According to DFT-r2SCAN, β-K2CO3 (C2/c) has a density of 2.468 g/cm³, a mean distance to the nearest neighbour of 1.770 Å, a lattice constant a of 5.593 Å, a lattice constant b of 10.03 Å, a lattice constant c of 6.751 Å and a β of the conventional cell of 100.8 °. Measurements on K2CO3 (P21/c) find a density of 2.43 g/cm³ (298 K).
According to DFT-r2SCAN, Ni5CuF12 (Cmmm) has a net moment of 0.06 μB/atom.
According to DFT-PBE, Fe4CoB2As (I4/mcm) has a volume of 10.0 Å³/atom.
According to r2SCAN+rVV10, cubic TiPbO3 (Pm-3m) (remark: doubtful) has a mean electron mass of 0.70 m_e.
According to DFT-PBE, ordered PtGe0.5Si0.5 (P21/m) (+3% biaxial strain in the (010) plane, other dimensions held) has a density of states within about 0.2 eV of the Fermi level of 0.313 states/eV per atom, an energy relative to the unstrained cell of 27.81 meV/atom and a mean in-plane stress, positive in tension of 8.217 GPa.
At the AM05 level, LaIr3Ge2 (P6/mmm) (+3% uniaxial strain along [1-100]) shows a density of states within about 0.2 eV of the Fermi level of 0.316 states/eV per atom, an energy relative to the unstrained cell of 12.89 meV/atom and a uniaxial stress, positive in tension of 7.683 GPa.
At the HSE06@PBE level, Zr2GeSiO8 (I-4) shows a calculated band gap of 6.20 eV.
At the MACE-MPA-0 (machine-learned potential) level, Mg2ZnO3 (P-3m1) (-0.8% uniaxial strain along [1-100]) shows an energy relative to the unstrained cell of 0.474 meV/atom and a uniaxial stress, positive in tension of -1.935 GPa.
According to GFN1-xTB (tight binding), RuO2 (P42/mnm) (+2.4% biaxial strain in the (001) plane) has an energy relative to the unstrained cell of 12.05 meV/atom and a mean in-plane stress, positive in tension of 5.967 GPa.
According to PET-MAD-S 1.6 (machine-learned potential), In3NAsSb (P3m1) (+1.6% biaxial strain in the (0001) plane) has an energy relative to the unstrained cell of 3.814 meV/atom and a mean in-plane stress, positive in tension of 1.488 GPa.
According to DFT-PBEsol, GaBAs2 (P-4m2) has a volume of 17.8 Å³/atom.
At the PET-OMAD-S (machine-learned potential) level, ordered Ta0.4Nb0.6As (R-3m) shows a volume of 17.9 Å³/atom.
At the MACE-MPA-0 (machine-learned potential) level, ordered Hg0.5Cd0.5Se (P3m1) (at 3 GPa) shows a lowest optical phonon at the zone centre (negative if imaginary) of 21.31 cm⁻¹.
At the DFT-PBE level, CdMgSSe (P3m1) (remark: without LO-TO splitting) shows a top optical phonon of 293 cm-1.
According to HSEsol, MoInCsS4 (F-43m) has a calculated band gap of 1.43 eV.
According to optB88-vdW, a nanosheet of MoW2Ta2S10 has a density of states within about 0.2 eV of the Fermi level of 0.320 states/eV per atom.
According to DFT-PBE, Ag2MnSnS4 (I-42m) has a largest spin moment on one atom of 4.100 μB.
According to HSE03, Cu2InGaSe4 (I-4) has a calculated smallest direct gap of 0.877 eV.
According to DFT-PBEsol, a sheet of Hf2ZrS3Se3 (+0.5% uniaxial strain along a shortest lattice vector) has an ionization energy of 5.79 eV.
According to DFT-PBEsol, Sn2GeSiO8 (Pm) has a lattice constant a of 4.503 Å, a lattice constant b of 3.015 Å, a lattice constant c of 9.169 Å, a density of 6.218 g/cm³, a mean distance to the nearest neighbour of 1.901 Å and a β of the conventional cell of 90.46 °.
According to SevenNet-l3i5 (machine-learned potential), AlGa2InO6 (Cm) (remark: without LO-TO splitting) has a top optical phonon of 762 cm-1.
At the DFT-r2SCAN level, Al2IrRh (P4/mmm) (on the lattice of RhCoAl2) shows a density of states within about 0.2 eV of the Fermi level of 0.229 states/eV per atom and a mean Fermi velocity of 4.766 10⁵ m/s.
At the PET-OMat-S (machine-learned potential) level, PdAuSn8 (C222) shows a volume of 25.7 Å³/atom.
At the DFT-PBE level, InYN2 (R-3m) shows a calculated band gap of 1.44 eV.
At the DFT-PBEsol level, a nanosheet of In6TeSSe4 (+0.8% uniaxial strain in its plane, at right angles to a shortest lattice vector) (remark: doubtful) shows an electron affinity of 4.25 eV.
At the DFT-PBEsol level, a nanosheet of FeS (+1.5% uniaxial strain in its plane, at right angles to a shortest lattice vector, other dimensions held) shows a mean distance to the nearest neighbour of 2.156 Å, a height between the outermost atoms of 2.414 Å, a shortest distance from S to its first shell of neighbours of 2.156 Å and a longest distance from S to its first shell of neighbours of 2.163 Å.
At the PBEsol+D3(BJ) level, a nanosheet of Bi2Se3 (remark: without LO-TO splitting) shows a top optical phonon of 191 cm-1.
At the DFT-r2SCAN level, VZr2HfO8 (Pmm2) (remark: doubtful: it includes the strain energy of another functional's geometry) shows an energy of formation of -3.34 eV/atom.
According to PBE+U, FeLi2Na3F8 (R-3m) has a largest spin moment on one atom of 4.420 μB.
According to DFT (LDA), InBNAs (P3m1) has a volume of 14.5 Å³/atom.
At the DFT-PBEsol level, GeHf5N8 (F-43m) shows a mean electron mass of 0.59 m_e.
At the DFT-PBEsol level, a nanosheet of ordered HfS0.5Se1.5 shows an electron affinity of 5.12 eV.